Compound & Space group & Method & Lowest zone-center optical phonon frequency (negative if imaginary) [cm^-1] \\
\hline
AgSeF$_6$ & Fm$\bar{3}$m & PBEsol & 31.09 \\
high-pressure clinoenstatite (MgSiO$_3$) & - & rigid-ion Morse (force field) & 102.7 \\